First-principles data

Formula	Functional	Remark	Result
HoRh (111) (Pm3̄m) deposited on CuAl (101̄) (C2/m)	r²SCAN+rVV10	-	work of separation 3.90 J/m^2; minimum interfacial distance 2.41 Å; work function of the film minus that of the substrate -0.515 eV
I4/mmm In(001) on I4/mmm Ba2ZrS4(001)	r²SCAN+rVV10	this method failed a lab check: work of separation	work of separation 0.508 J/m^2
Nb₃Ge (110) (Pm3̄n) deposited on Na₂S (110) (Fm3̄m), lattice match 2	r²SCAN+rVV10	this method failed a lab check: work of separation	work of separation 1.35 J/m^2
KNiF₃ (100) (Pm3̄m) deposited on RuS₂ (100) (Pa3̄)	r²SCAN+rVV10	-	work of separation 1.13 J/m^2; minimum interfacial distance 2.31 Å; interface dipole (ID) 0.724 eV